When CaY6TcSi8O28 [P1] is calculated with r²SCAN, the shear modulus is 60 GPa and the Young's modulus is 152 GPa.

We ran r²SCAN on V12Re3Tc [Cmmm] and found that its shear modulus is 81 GPa and its Young's modulus is 219 GPa.